r2SCAN+rVV10 run on R-3m YOF(0001) on monolayer MoS2 (remark: this method missed its lab check) finished: static relative permittivity of the film normal to the interface = 11.3
r²SCAN run on PdCoO2 on Ge(111) finished: interfacial energy γ = -1.86 J m⁻²
r2SCAN with hybrid band edges run on a-Zr₀.₆Nb₀.₄O₂.₂ on GaN (remark: a learned potential made the glass; this method failed a lab check: barrier for electrons) finished: conduction band offset (CBO, Zr₀.₆Nb₀.₄O₂.₂ relative to GaN) = 1.014 eV
r2SCAN+rVV10 run on cubic ScAs(100)/L-Mg₂NF(001) (remark: this method failed a lab check: work of separation) finished: work of separation = 0.64 J m⁻²
r2SCAN+rVV10 run on trigonal HfSe₂(0001)/orthorhombic ScAlN₂(110) [wurtzite (10-10)] finished: work of separation = 0.53 J m⁻², shortest interfacial contact distance = 2.96 Å, interfacial dipole = 0.59 eV
HSE06+SOC run on Al₀.₅Ga₀.₅N/GaN on a (0001) GaN substrate finished: conduction band lineup (GaN measured from Al₀.₅Ga₀.₅N) = -0.567 eV, calculated energy gap of Al₀.₅Ga₀.₅N = 4.121 eV, calculated energy gap of GaN = 3.223 eV
HSE06+SOC run on In₀.₀₆₂₅Ga₀.₉₃₇₅As/In₀.₀₆₂₅Al₀.₉₃₇₅As on a (110) GaAs substrate finished: conduction band lineup (In₀.₀₆₂₅Al₀.₉₃₇₅As measured from In₀.₀₆₂₅Ga₀.₉₃₇₅As) = 0.172 eV, valence band lineup (In₀.₀₆₂₅Ga₀.₉₃₇₅As measured from In₀.₀₆₂₅Al₀.₉₃₇₅As) = 0.522 eV, calculated energy gap of In₀.₀₆₂₅Ga₀.₉₃₇₅As = 1.203 eV, calculated energy gap of In₀.₀₆₂₅Al₀.₉₃₇₅As = 1.897 eV
r²SCAN run on VPd₂ on top of AlN(101̄0) finished: interfacial energy γ = 2.36 J m⁻²
r2SCAN+rVV10 with HSE06 band edges run on cubic CsPbF₃(110) with a cubic InAs(110) overlayer finished: valence band lineup (InAs measured from CsPbF₃) = 1.15 eV
r2SCAN+rVV10 run on I4/mmm TiH2(112) on Fm-3m TiN(100) finished: work of separation = 2.62 J m⁻², shortest interfacial contact distance = 2.05 Å, contact potential difference = 0.42 eV
r2SCAN+rVV10 run on trigonal Ta₂C(011̄1)/cubic GaAs(110) finished: shortest interfacial contact distance = 2.26 Å, interfacial dipole = 0.37 eV
r2SCAN+rVV10 run on Pca21 HfO2(210) on P4/mmm TiAl(101) (remark: an idealized interface; this method failed its lab check) finished: high-frequency (clamped-ion) inverse interface capacitance = -0.6 m²/F, clamped-ion EOT penalty = -0.2 Å
r2SCAN+rVV10 run on P6/mmm HfB2(11-20) on Pnma SrIn2O4(100) (remark: this method failed a lab check: work of separation) finished: work of separation = 3.14 J m⁻²
r2SCAN+rVV10 with HSE06 band edges run on trigonal Ta₂C(011̄1) on top of orthorhombic As₂SO₆(001) (remark: this method failed a lab check: a barrier's change between two metals on one substrate) finished: n-SBH = 3.05 eV, p-SBH = 2.67 eV
r2SCAN+rVV10 with HSE06 band edges run on Fm-3m MgO(100) on P42/mnm GeO2(100) finished: valence band lineup (MgO measured from GeO₂) = 0.26 eV, conduction band lineup (MgO measured from GeO₂) = 3.21 eV
r2SCAN+rVV10 with HSE06 band edges run on trigonal ZrS₂(0001) with a tetragonal MgF₂(110) overlayer finished: valence band lineup (MgF₂ measured from ZrS₂) = -4.68 eV, conduction band lineup (MgF₂ measured from ZrS₂) = 3.28 eV
r2SCAN+rVV10 with HSE06 band edges run on hexagonal SrIn₂P₂(0001) with an α-ZnAl₂S₄(111) overlayer finished: valence band lineup (ZnAl₂S₄ measured from SrIn₂P₂) = -1.74 eV, conduction band lineup (ZnAl₂S₄ measured from SrIn₂P₂) = 0.67 eV
r²SCAN run on a-Mg₀.₆Hf₀.₄O₁.₄ on InP (remark: a learned potential made the glass; this method failed its lab check) finished: gate insulator density ρ_ins = 6.130 g/cm³, gate dielectric optical permittivity ε_opt = 3.437
r2SCAN+rVV10 run on trigonal BaMg₂Bi₂(0001)/t-ZrO₂(001) finished: work of separation = 0.88 J m⁻², shortest interfacial contact distance = 2.00 Å, interfacial dipole = 0.08 eV
r2SCAN with HSE06 band edges run on RuO₂ on top of GaAs(001) (remark: this method failed a lab check: a barrier's change between two contacts on one III–V crystal; this method failed a lab check: a barrier's change between two nitrides or other such compounds on Si or Ge) finished: n-SBH = 1.29 eV, p-SBH = -0.06 eV [measured: RuO2 on GaAs: Schottky barrier for electrons 0.7 eV (n-type)]
r²SCAN run on LaTe on top of GaN(101̄0) finished: interfacial energy γ = 0.78 J m⁻²
r2SCAN with hybrid band edges run on a-Y₀.₈Si₀.₂O₁.₁₆N₀.₂₉ on 4H-SiC (remark: a learned potential made the glass; this method failed a lab check: barrier for electrons) finished: conduction band offset (CBO, Y₀.₈Si₀.₂O₁.₁₆N₀.₂₉ relative to 4H-SiC) = 0.496 eV
dielectric-dependent PBE0 run on a-Mg₀.₇Hf₀.₃O₁.₃ on Si (remark: a learned potential made the glass; this method failed its lab check) finished: calculated Eg (insulator) = 5.998 eV
r2SCAN+rVV10 run on 1L-WSe₂/Al(111) finished: unrelaxed interfacial cleavage energy = 0.363 J m⁻², interfacial spacing = 3.425 Å, WF of the contact = 4.134 eV, change in E_vac after adding the 2D layer = 0.022 eV